Computed values

crystal & space group & case & method & remark & result & lab value \\
\hline
stannous oxide & Pnma, no. 62 & - & rev-vdW-DF2 & - & lattice constant a 11.86 Å; b-axis length 3.380 Å; unit-cell edge length c 3.829 Å; density 5.830 g/cm^3; average nearest-neighbour interatomic distance 2.146 Å & SnO (tetragonal, PbO (red) type, P4/nmm): density 6.4 g/cm³ (X-ray) \\
C2H9N4O4Bi & Cc & - & HSE06+D3 & - & theoretical band gap Eg 4.9 eV & - \\
As1 Ba1 F1 Mg1 & P4/nmm, no. 129 & - & PBEsol & - & theoretical direct band gap 1.482 eV & - \\
GeWSSe3 & Pm & - & rVV10 & - & volume per atom 23 Å3/atom & - \\
Mn2 Ti7 & C2/m, no. 12 & +0.8% biaxial strain in the (001) plane & vdW-DF-C09 & - & DOS near EF (about ±0.2 eV) 1.048 states/eV per atom & - \\
Ba2 Cu1 Pt1 & Amm2, no. 38 & - & SCAN & doubtful: it includes the strain energy of another functional's geometry & ΔHf -0.5 eV per atom & - \\
Hf1 Ni1 Si3 & P2/m, no. 10 & - & r2SCAN & - & volume per atom 15 Å3/atom & - \\
Al1 Pd2 Pt2 & I4/mmm, no. 139 & - & r2SCAN & - & density 14.23 g/cm^3; average nearest-neighbour interatomic distance 2.646 Å; lattice constant a 2.832 Å; unit-cell edge length c 18.33 Å; mean bond length between the Pt site and its 12 nearest neighbours 2.822 Å & - \\
Co1 Cu3 Pt2 & Pmmm, no. 47 & +1% biaxial strain in the (001) plane & PET-OMat-S (machine-learned potential) & - & volume per atom 13 Å3/atom & - \\
Zn2PN3 & Cmc21 & +1.2% uniaxial strain along [100] & PET-OMAD-S (machine-learned potential) & - & volume per atom 10 Å3/atom & - \\
Co1 In2 & Fm-3m, no. 225 & on the lattice of PdIn2 & LDA+SOC & - & magnetization M 0.0 Bohr magnetons per atom & - \\
Ni7 Sb1 & P-6m2, no. 187 & - & PBEsol & - & volume per atom 11 Å3/atom & - \\
Bi1 In1 Pb2 S5 & Cmc21, no. 36 & - & PET-OMat-S (machine-learned potential) & doubtful: it relaxed to a cell whose proportions differ from the given one's by over 8% & compression modulus 22 GPa & - \\
Co6 Si6 Zr1 & P6/mmm, no. 191 & +3.38% shear strain between [1-100] and [0001] & PBEsol & - & DOS near EF (about ±0.4 eV) 0.644 states/eV per atom; strain energy per atom 5.353 meV atom⁻¹; τ_shear 4.316 GPa & - \\
Cl1 Co1 Fe1 P1 & Pmm2, no. 25 & - & rev-vdW-DF2 & - & DOS near EF (about ±0.2 eV) 0.666 states/eV per atom; ⟨vF⟩ 2.269 10⁵ m/s & - \\
U2Pt2Sn & P4/mbm & +4.5% shear strain between [100] and [001] & PBEsol & - & DOS near EF (about ±0.2 eV) 2.681 states/eV per atom; spin polarization P close to the Fermi level 74.82 %; largest local magnetic moment (spin contribution) 1.617 μ_B; strain energy per atom 5.192 meV atom⁻¹; τ_shear 1.781 GPa & - \\
Ge1 Pt7 & Fm-3m, no. 225 & - & PET-OMAD-S (machine-learned potential) & - & aggregate compressional wave velocity VP 3.999 km/s; polycrystalline transverse sound velocity 1.586 km/s; Debye temperature derived from elastic moduli 217.0 K & - \\
C6 Cs2 Li1 N6 Ru1 & Fm-3m, no. 225 & - & SCAN+rVV10 & - & DOS near EF (about ±0.4 eV) 0.257 states/eV per atom; spin polarization P close to the Fermi level -86.82 %; largest local magnetic moment (spin contribution) 0.688 μ_B & - \\
B1 Hf1 Zr1 & P2/m, no. 10 & - & PBEsol & - & DOS near EF (about ±0.4 eV) 0.617 states/eV per atom & - \\
Ge3 S1 Se2 Sn1 Te1 & Pm, no. 6 & Pm order with 46% unlike pairs & PBEsol & doubtful: the cells may differ in a second way, such as a distortion that only some of them made, so their differences needn't come from the stated change & ΔE relative to the Pm ordered structure (62% unlike pairs) 12.30 meV atom⁻¹ & - \\
C16H11ClO & P1, no. 1 & - & TM & - & mh* (harmonic average over directions) 2.713 m_0 & - \\
Bi2 Ge2 S2 Te3 & R3m, no. 160 & +1.6% biaxial strain in the (0001) plane & r2SCAN+rVV10 & - & volume per atom 29 Å3/atom & - \\
Pt5 Zn3 & Pbam, no. 55 & - & r2SCAN & - & DOS near EF (about ±0.4 eV) 0.493 states/eV per atom; Voigt–Reuss–Hill shear modulus 69.59 GPa; Young's modulus E in the Hill approximation 188.2 GPa; Poisson's ratio νH in the Hill approximation 0.352; aggregate compressional wave velocity VP 4.264 km/s; polycrystalline transverse sound velocity 2.038 km/s & - \\
Rb1 Sb1 Se1 Te1 & R3m, no. 160 & - & PET-OMAD-S (machine-learned potential) & without LO-TO splitting & top zone-centre optical mode 163 cm^-1 & - \\
Ba5TaSb3O15 & P3m1 & - & PBEsol & - & ΔHf -2.4 eV per atom & - \\
C8H20Cu2I2N4S4 & P-1, no. 2 & -0.75% biaxial strain in the (010) plane & DSH+SOC & - & theoretical band gap Eg 4.9 eV & - \\
wurtzite indium(III) antimonide & P63mc, no. 186 & -1.2% uniaxial strain along [0001] & LDA & - & strain energy per atom 1.528 meV atom⁻¹; longitudinal stress in uniaxial tension (+) or compression (−) -1.009 GPa & - \\
zinc-blende gallium(III) nitride & - & - & GW (G0W0@PBEsol) & - & theoretical band gap Eg 2.9 eV & band gap 3.3 eV (zincblende, 0 K, direct) \\
Sn3S4Te2 & P3m1 & on the lattice of Mo3S4Te2 & SCAN+rVV10 & - & DOS near EF (about ±0.2 eV) 0.269 states/eV per atom & - \\
La1 Li1 Te2 & R-3m, no. 166 & - & r2SCAN & - & elastic modulus C13 18.61 GPa; elastic modulus C33 46.40 GPa; elastic modulus C44 12.74 GPa; Poisson's ratio νH in the Hill approximation 0.282; aggregate compressional wave velocity VP 3.183 km/s; polycrystalline transverse sound velocity 1.754 km/s & - \\
CaSiOSe2 & P212121 & - & r2SCAN & - & volume per atom 22 Å3/atom & - \\
Ga2 Ge2 Te5 & P-3m1, no. 164 & - & rev-vdW-DF2 & - & volume per atom 27 Å3/atom & - \\